{"formula": "bare amorphous Al2O3", "case": "one impact of a neutral 15 eV Ar atom, incident along the normal, aimed at a point 0.1 Å from the highest atom, which is O, on a line that passes 0.10 Å from O at the top and 1.49 Å from Al 0.5 Å below the top, slab at 0 K, at the moment of the greatest force on the projectile", "xc": "r²SCAN molecular dynamics", "remark": "the total energy wasn't well conserved; one trajectory, not a mean; a learned potential made the glass", "kinetic energy E_kin of the bombarding particle [eV]": 7.33}
{"formula": "ZnF2(110) surface with one added formula unit of ZnF2", "case": "ligand transfer F* + SiCl2(CH3)2 → Cl* + SiFCl(CH3)2, which hands Cl to the added Zn atom (originally bonded to 5 F), simulation cell with a 1.65 nm² cross-section parallel to the surface", "xc": "r²SCAN+rVV10", "remark": "this method missed its lab check on barriers; the product has a lower form", "overall barrier including desorption (largest rise from any state to a later one) [eV]": 1.34}
{"formula": "clean monoclinic WO3(001) surface", "case": "etch step HF(g) → F (on 1 W) + H (on 1 O) (HF splitting its H-F bond, starting over W and O), simulation cell with a 1.08 nm² cross-section parallel to the surface", "xc": "HSE06-D3(BJ)//r²SCAN+rVV10", "remark": "not checked against measurements; the product is barely a minimum", "reverse activation energy [eV]": 0.01}
{"formula": "diamond cubic Si", "sg": "Fd-3m", "case": "In–Al complex (In_Si–Al_Si), total spin moment of 0 μB in the 0 charge state and 1 μB in the -1 charge state", "xc": "HSE06 + one-dimensional multiphonon theory", "remark": "from an extrapolated curve; such values missed their lab check badly, and real capture can be far faster", "electron capture cross section by direct multiphonon emission at 300 K for the defect in charge state 0 [cm²]": 3.8e-17, "electron capture cross section by direct multiphonon emission at 150 K for the defect in charge state 0 [cm²]": 1.9e-17, "electron capture cross section by direct multiphonon emission at 450 K for the defect in charge state 0 [cm²]": 4.8e-17, "Cn (300 K, direct multiphonon capture, defect charge q = 0 before capture) [cm³/s]": 8e-10, "thermal activation energy of σn near 300 K, electron capture at q = 0 [eV]": 0.02}
{"formula": "the reaction Cu(hfac)(vtms)* → Cu(CF3C(O)CC(CF3)O)(vtms)* + H* on Al/Cu-terminated θ-CuAl2(101)", "case": "hfac: hexafluoroacetylacetonate, vtms: vinyltrimethylsilane, SiC5H12", "xc": "harmonic transition-state theory on rev-vdW-DF2", "remark": "this method missed its lab check on barriers; a much lower path may exist", "log₁₀ of the forward rate constant kf (s⁻¹) at 200 °C": -3.7, "log₁₀ of the forward rate constant kf (s⁻¹) at 300 °C": -0.7, "log₁₀ of the forward rate constant kf (s⁻¹) at 400 °C": 1.4, "log10 γ at 300 °C, γ = reaction probability per gas-surface collision": -0.6}
{"formula": "amorphous In-Ga-O with In:Ga = 2:1", "case": "O atom (bonded to 3 In and 1 Ga; 3.93 Å from the defect) at an O vacancy (charge 0; the missing O was bonded to 3 In; nearest metals In at 1.7 Å, In at 2.0 Å, In at 2.2 Å, In at 3.2 Å and In at 3.3 Å)", "xc": "LAK on r²SCAN geometries", "remark": "such values missed their lab check; a learned potential made the glass", "oxygen-17 quadrupolar coupling C_Q [MHz]": -3.02}
{"formula": "monoclinic ZrO2", "sg": "P2_1/c", "case": "vacancy–Y complex (v_O–Y_Zr), net charge +1, at the O lattice position having 3 Zr atoms 2.05 to 2.16 Å away", "xc": "r2SCAN", "remark": "such values missed their lab check", "initial-state O 1s core-level binding energy shift relative to the pristine crystal for an atom 2.1 Å from the defect center [eV]": 0.19, "initial-state O 1s core-level binding energy shift relative to the pristine crystal for an atom 2.3 Å from the defect center [eV]": -0.17, "initial-state O 1s core-level binding energy shift relative to the pristine crystal for an atom 2.4 Å from the defect center [eV]": -0.03, "initial-state O 1s core-level binding energy shift relative to the pristine crystal for an atom 2.5 Å from the defect center [eV]": 0.02, "initial-state O 1s core-level binding energy shift relative to the pristine crystal for an atom 2.8 Å from the defect center [eV]": 0.46, "oxygen 1s initial-state core-level shift (CLS) in binding energy with respect to the pristine crystal, for the one atom with the lower value among 2 inequivalent types 3.1 Å from the center of the defect [eV]": -0.01}
{"formula": "Si2CN4", "sg": "Aea2", "case": "interstitial Ar", "xc": "r2SCAN", "r_min(Ar–C), charge state q = 0 [angstrom]": 2.71, "r_min(Ar–C), charge state q = -2 [angstrom]": 2.83, "r_min(Ar–C), charge state q = -4 [angstrom]": 2.83}
{"formula": "reaction CpH* → (Cp)* + H* on Al-terminated D023-ZrAl3(110)", "xc": "optB88-vdW//rev-vdW-DF2", "remark": "not checked against measurements", "reaction energy for separately adsorbed reactants and products [eV]": -0.19}
{"formula": "homogeneous gas-phase protolytic reaction between Ta(CH3O)3Cl2 and CH3OH producing Ta(CH3O)4Cl and HCl", "xc": "transition-state theory with Eckart tunneling on PW6B95-D3(BJ)//ωB97X-D3(BJ)", "remark": "the same calculation in ωB97M-V missed its lab check on rates; overstated, as the saddle lies below the reactants", "log₁₀ of the rate coefficient in cm³ molecule⁻¹ s⁻¹ at 100 °C in the high-pressure limit": -14.9, "log₁₀ of the rate coefficient in cm³ molecule⁻¹ s⁻¹ at 200 °C in the high-pressure limit": -14.8, "log₁₀ of the rate coefficient in cm³ molecule⁻¹ s⁻¹ at 300 °C in the high-pressure limit": -14.7, "log₁₀ of the rate coefficient in cm³ molecule⁻¹ s⁻¹ at 400 °C in the high-pressure limit": -14.7}
{"formula": "MoOCl4 adsorbed on Mo(110) precovered with 14.3 Al per nm²", "case": "1.12 nm² cell", "xc": "r²SCAN+rVV10//rev-vdW-DF2", "remark": "the same calculation in rev-vdW-DF2 missed its lab check on clean surfaces; it may split as it lands; an adsorbed state may be short-lived; the clean surface was searched harder than the layer", "ΔΔE_ads vs. clean surface (positive = weaker binding) [eV]": 1.77}
{"formula": "outward hydrogen transport at the (111)-oriented palladium surface", "case": "H overlayer of 10.1 nm⁻² (6/cell), least-bound adatom moving from its lowest-energy site at 2.15–4.3 Å depth to its lowest-energy site at ≤ 2.15 Å, the rest remaining on the surface, no tunnelling correction", "xc": "BEEF-vdW + harmonic transition-state theory on rescaled rev-vdW-DF2 geometries and vibrations", "remark": "not checked against measurements", "rate constant at 200 °C expressed as log₁₀(k/s⁻¹)": 10.1, "rate constant at 300 °C expressed as log₁₀(k/s⁻¹)": 10.4, "rate constant at 400 °C expressed as log₁₀(k/s⁻¹)": 10.7}
{"formula": "organosilicate glass (SiCOH) with CH3/Si = 1/3 (Si30C10O55H30 model)", "case": "reaction Si-O + CH3OH → Si-OCH3 + H-O of one molecule with one Si-O bond, for one 1.62 Å Si–O bond chosen for its low-energy transition state, attacked Si coordinated by 4 O, leaving O by 2 Si, Si–O–Si angle 122°", "xc": "transition-state theory on r²SCAN+rVV10", "remark": "not checked against measurements; the glass is a bond-switching model; a higher saddle may lie on the way; no tunnelling or back reaction", "log10(A/s⁻¹) at 25 °C (ZPE term included in A)": 12.6, "decadic logarithm of the rate coefficient in s⁻¹ for a molecule in the site neighbouring the bond at 400 °C": 4.2, "log₁₀ of the pseudo-first-order rate constant per bond in s⁻¹, in equilibrium with gas at 1 bar and 400 °C": 1.4, "log10(A/s⁻¹) at 400 °C (ZPE term included in A)": 11.7, "decadic logarithm of the rate coefficient in s⁻¹ for a molecule in the site neighbouring the bond at 900 °C": 7.1, "log₁₀ of the pseudo-first-order rate constant per bond in s⁻¹, in equilibrium with gas at 1 bar and 900 °C": 2.9}
{"formula": "TaP", "sg": "I41md", "case": "free-standing 3.04 nm thick (112) film, 28 atomic layers, unlike faces with the top one Ta-terminated", "xc": "RPBE on rescaled r²SCAN geometries", "remark": "functionals differ widely on its moments", "maximum magnetic moment per atomic site [Bohr magnetons]": 0.14, "min. on-site moment μ_min (negative if antiparallel to μ_max) [Bohr magnetons]": 0.00, "signed sum of atomic magnetic moments in the 56-atom cell [Bohr magnetons]": 0.28}
{"formula": "gas-phase ligand exchange Ir(Me-amd)(CO)2 + Al(CH3)3 → Ir(CH3)(CO)2 + Al(Me-amd)(CH3)2", "case": "Me-amd: N,N'-dimethylacetamidinate", "xc": "r²SCAN-D4 on a saddle from the learned potential OrbMol-v2", "remark": "not checked against measurements; DFT didn't confirm this saddle", "electronic energy of the transition state for step 2 of 2 on the singlet pathway relative to the separated reactants [kJ mol⁻¹]": -141.4}
{"formula": "N transport along the Σ5 (001) twist grain boundary in fcc Rh", "xc": "r2SCAN", "remark": "this method missed its lab check", "ΔE for moving the solute from its most stable bulk Rh site to the segregation site (negative = downhill) [eV]": -1.03}
{"formula": "wurtzite Al0.67Sc0.33N(0001) film sandwiched between Ta-terminated TaN(111) electrodes under short-circuit conditions", "case": "8 cation planes thick, ordered alloy with zigzag chains of the rarer cation, rock-salt TaN strained to fit the film, abrupt single-domain model, polarized from bottom to top, with one N moved from the film's outermost layer into the electrode at the top interface, one per 55 Å², neutral cell, planes counted from the interface that the polarization points away from", "xc": "r²SCAN+rVV10", "remark": "not checked against measurements; the electrode is strained by up to 5.4%; an electrode reconstructed; the defect may be spread over several sites", "Bader charge averaged over the cations in cation plane 7 [e]": 2.09, "Bader charge averaged over the cations in cation plane 8 [e]": 1.66}
{"formula": "thermal ALD of Mo3Si on Si-terminated Mo3Si(110) from Mo(N(CH3)2)4, then Si2H6", "case": "doses: 10 Pa for 2 s then 100 Pa for 10 s, with 5 s purges", "xc": "a mean-field microkinetic model on r²SCAN+rVV10//rev-vdW-DF2 (worse than guessing on published processes)", "remark": "this model missed its lab check; growth from the precursor alone may be false; the model has no sink for the precursor's carbon, so any that stays limits growth; saturation is unsure, as dense layers rebuild the surface; self-limited growth, off the film's composition, with solid C favoured; the precursor alone deposits more if its residues can form a compound; not yet steady; growth that counts as self-limited may still rise with the dose", "net growth per cycle (GPC) of Mo at 300 °C [atoms/nm²]": 0.25, "net growth per cycle (GPC) of Si at 300 °C [atoms/nm²]": 0.50}
{"formula": "β-Si3N4(0001) with 6.0 NH2 and 6.0 NH per nm²", "case": "band of the symmetric N-H stretch of weakly hydrogen-bonded NH2 bonded to Hf and Si (one mode per cell) at the reacting site before the step N-H* + N-HfCl3* → (N)2HfCl2* + HCl (earlier: HfCl4 binds at N-H and loses Cl as HCl), 1.5 nm² cell", "xc": "PBEsol", "average bond length for the stretching mode [angstrom]": 1.027}
{"formula": "cubic GaAs", "case": "vacancy–Te complex (v_Ga–Te_As), total spin moment of 2 μB in the 0 charge state and 1 μB in the -1 charge state", "xc": "DD-r²SCAN", "(0/−) acceptor level above the valence band [eV]": 0.33, "(0/−) acceptor level below the conduction band [eV]": 1.02}
{"formula": "AlN(0001), with three F for every four top Al atoms, after adsorbing 4.0 HF per nm²", "case": "1.00 nm² cell", "xc": "r²SCAN+rVV10", "remark": "a rebuilt layer, which a real surface needn't reach; the polar slab has an unscreened field", "mean Bader charge before the modification, lifted surface N bonded to 3 H of the added atoms [e]": -2.46, "mean q_Bader(N) after modification, lifted surface N bonded to 3 added H atoms [e]": -1.34, "N–Al bond length before modification, averaged over the intact back bonds of raised surface N bonded to 3 added H [angstrom]": 1.910, "mean bond length after surface treatment for the retained back bonds to aluminum of a lifted surface nitrogen atom binding 3 added H [angstrom]": 1.955}
{"formula": "amorphous HfO2 surface with 6.7 OH groups per nm²", "case": "band of the symmetric C-H stretch of CH3 bonded to Si (3 modes per cell) at the reacting site after the step O-H* + SiMe3(NMe2) → O-SiMe3* + HNMe2, cell covering 1.2 square nanometres", "xc": "PBEsol", "remark": "not checked against measurements; one small patch, and a learned potential made the glass; the product may have lower forms", "IIR per cell (E ⊥ surface) [km/mol]": 3.3}
{"formula": "perovskite BaZrO3 with 1 Ba vacancy and 1 O vacancy in 8 formula units", "case": "lowest arrangement found, stress-free, space group Amm2, pseudocubic axes a ≤ b ≤ c", "xc": "r²SCAN+rVV10", "remark": "not checked against measurements", "a-axis lattice constant [angstrom]": 4.170, "cell parameter along the b axis [angstrom]": 4.170, "c-axis length [angstrom]": 4.204, "formula unit volume Vfu [Å³]": 73.11, "average bond angle at the anions bridging octahedra [°]": 170.5, "largest deviation of α, β or γ from 90° [°]": 0.2}
{"formula": "amorphous In-Zn oxide (In:Zn = 2:1)", "case": "In atom (bonded to 6 O; to 5 O without the defect; 2.70 Å from the defect) at interstitial H (charge +1; as a hydroxyl; nearest metals In at 2.6 Å, In at 2.6 Å, In at 2.6 Å, In at 2.7 Å and Zn at 2.8 Å)", "xc": "r2SCAN", "remark": "not checked against measurements; a learned potential made the glass; includes a lasting rearrangement of the glass; without the cell's charged background, about 0.2 eV higher per unit of positive charge; with the core hole its sign may differ", "initial-state chemical shift of the In 1s binding energy from its mean in the defect-free film [eV]": 0.17, "initial-state contribution to the In 1s binding energy shift, referenced to the same atom with no defect present [eV]": -0.33}